First-principles data

diffusive transport of chlorine along the Ir(111)/TiN(111) coincidence interface (TiN terminated by N), 16:13 surface unit cells, twist angle 13.9°, in-plane strain in TiN of 0.8% and 0.8% by r²SCAN (remark: this method missed its lab check; an idealized interface) → migration barrier of the pair of substitutional Cl and a vacancy on Ir sites (along [-101]) 2.65 eV, migration barrier of the pair of substitutional Cl and a vacancy on Ir sites (along [1-21]) 2.72 eV, migration barrier of the Cl interstitial or interstitialcy (along [-101]) 1.62 eV, migration barrier of the Cl interstitial or interstitialcy (along [1-21]) 1.62 eV